Computed values

When AlLiTe2 in I-42d is calculated with DFT-PBEsol, the ΔH_f is -0.66 eV per atom.
When CoIrSi2(100) in P21 (9.1 Å thick film) is calculated with DFT-PBEsol, the work function φ is 4.85 eV.
When Ni2TiW(110) in P4/mmm (5.6 Å thick film) is calculated with SevenNet-l3i5 (machine-learned potential), the specific surface energy is 2.18 J m⁻².
We ran rigid-ion Morse (force field) on ordered Ge0.5Si0.5O2 in P21/c and found that its cell volume per atom is 8.9 Å^3/atom.
We ran DFT-PBEsol on orthorhombic PRuZr(010) (7.7 Å thick film) and found that its work function φ is 4.17 eV.
When C3Hf3N3Ti2Zr in P31m is calculated with DFT-PBEsol, the calculated density is 9.863 g/cm^3, the avg. NN distance r_NN is 2.203 Å, the lattice constant a is 5.393 Å, the length of lattice vector c is 5.351 Å, the avg. distance from Zr to its 6 NNs is 2.258 Å and the avg. distance from Ti to its 6 NNs is 2.205 Å.
When α-NaO3V(001) (5.6 Å thick film) is calculated with DFT (LDA), the VBM depth below vacuum is 7.49 eV.
We ran revPBE on a slab model of the (001) surface of AuGa (around 10 angstroms thick, outermost gallium swapped out for aluminum) and found that its work function φ is 4.10 eV.